CCSD(T)//ωB97X-D3(BJ) predicts that the homogeneous gas-phase protolytic reaction between WOF4 and HCl producing WOClF3 and HF (remark: the same calculation in ωB97M-V missed its lab check on transition metals' reaction enthalpies) has an enthalpy change of the reaction at 298 K of 24.0 kJ mol⁻¹.

r2SCAN predicts that the interstitial O2 molecule in InGaZnO4 (amorphous, 270 K/ps cooling) (charge 0, as a triplet O2 molecule, with O bonded to no metal, and O bonded to In at 2.52 Å) (remark: a learned potential made the glass) has an O–O bond length of 1.213 Å, a highest harmonic LVM wavenumber of the defect in a rigid host of 1511 cm⁻¹ and a mean Bader charge on those oxygen atoms of -0.07 e.

HSE06 on r2SCAN geometries gives an In atom (bonded to 6 O; 2.63 Å from the defect) at interstitial H (charge -1; as H on metal; nearest metals In at 1.8 Å, Ga at 2.4 Å, In at 2.6 Å, In at 3.2 Å and Zn at 3.4 Å) in amorphous In-Ga-Zn oxide (In:Ga:Zn = 2:1:1) (remark: such values missed their lab check, which had only other elements; a learned potential made the glass; usually not the lowest form at this charge; includes a lasting rearrangement of the glass; the sign means little, as η is near 1) a ¹¹⁵In quadrupolar coupling constant C_Q of 239 MHz.

r2SCAN + Boltzmann transport with a constant mean free path gives PtSbSe (space group P213, cubic) (r2SCAN structure) (remark: not checked against measurements) an orbital contribution to the transverse MR ratio (3-axis avg., B·λ = 100 T·nm) of 1.5 %, an orbital contribution to the transverse MR ratio (3-axis avg., B·λ = 1000 T·nm) of 46 %, a longitudinal orbital MR ratio [ρ(B) − ρ(0)]/ρ(0) at Bℓ = 100 T nm, three-axis mean of 0.62 % and a longitudinal orbital MR ratio [ρ(B) − ρ(0)]/ρ(0) at Bℓ = 1000 T nm, three-axis mean of 20 %.

r2SCAN-D4/SMD//B3LYP-D4 gives Si-N bond breaking by H2O in the water-solvated Si(OH)3-NHCH3 cluster model of SiCN (3 further explicit waters, in pure water, associative path) (remark: this method missed its lab check; the change with temperature is unreliable; ωB97M-V's Si-N barriers are far below those from measured etch rates) a log10 of the reaction rate per bond in 1/s from the Eyring equation for pure water at 80 °C of 6.5 and a log10 of the reaction rate per bond in 1/s from the Eyring equation for pure water at 160 °C of 5.8.

ωB97M-V//ωB97X-D3(BJ) predicts that gaseous GaFI2 (name: fluorodiiodogallium) has an ionization energy without geometry relaxation of 10.07 eV.

ωB97M-V/C-PCM//B3LYP-D4 gives the aqueous cleavage of the Ge-Si bond of GeH2(SiH3)-SiH3 (a cluster model of SiGe) by HF with H3O⁺ (3 further explicit waters, etchant at 1 mol/L, its parts already together, direct path with no adduct) (remark: this method missed its lab check) a Gibbs energy change ΔG for forming the prereaction complex from the separated reactants at 25 °C of 45.1 kJ mol⁻¹, a ΔG(separated reactants → TS1) at 25 °C for Ge–Si cleavage with Ge–F formation and H transfer of 267.0 kJ mol⁻¹, a ΔG of the intermediate vs. separated reactants (bond broken, new group bound to the center, 25 °C) of 260.8 kJ mol⁻¹, a Gibbs free energy of the second transition state (H transfer) relative to the separated reactants at 25 °C of 263.9 kJ mol⁻¹ and a free energy of the product complex with respect to the isolated reactants at 25 °C of 20.6 kJ mol⁻¹.

r2SCAN with semicore states predicts that an O atom (bonded to 4 In at 2.18 to 2.31 Å) (the higher in coupling of 2 such) in amorphous In-Ga oxide (In:Ga = 3:1) (defect-free, quenched sample 2) (remark: such values missed their lab check; a learned potential made the glass) has a ¹⁷O quadrupolar coupling constant C_Q of -2.60 MHz.